DFT results

tetragonal (P42/nmc) HfO2 with Mg on 3.12% of the cation sites and compensating vacancies on 1.56% of the O sites, clamped to the polar phase's (001) plane at -2% biaxial strain, in its own lowest orientation, one quasi-random Hf31MgO63 cell by r2SCAN+rVV10 → mean Bader charge on Mg atoms 1.77 e, mean Bader charge on Hf atoms 2.73 e, mean Bader charge on O atoms -1.37 e
tetragonal (P42/nmc) ZrO2 with Mg on 3.12% of the cation sites and compensating vacancies on 1.56% of the O sites, clamped to the polar phase's (111) plane at +1% biaxial strain, in its own lowest orientation, one quasi-random Zr31MgO63 cell by r2SCAN+rVV10 → mean Bader charge on Mg atoms 1.77 e, mean Bader charge on Zr atoms 2.69 e, mean Bader charge on O atoms -1.35 e
polar Pca2₁ phase of Hf₀.₅Zr₀.₅O₂ with 3.12 cat.% Mg and compensating vacancies on 1.56% of O sites, film orientation (001), +2% biaxial strain, Zr₁₆Hf₁₅MgO₆₃ simulation cell, one quasi-random structure by r2SCAN+rVV10 → mean Bader charge on Mg atoms 1.77 e, mean Bader charge on Hf atoms 2.73 e, mean Bader charge on Zr atoms 2.69 e, mean Bader charge on O atoms -1.36 e
polar orthorhombic (Pca21) HfO2 with Mg on 3.12% of the cation sites and compensating vacancies on 1.56% of the O sites, stress-free, one quasi-random Hf31MgO63 cell by r2SCAN+rVV10 → mean Bader charge on Mg atoms 1.77 e, mean Bader charge on Hf atoms 2.73 e, mean Bader charge on O atoms -1.37 e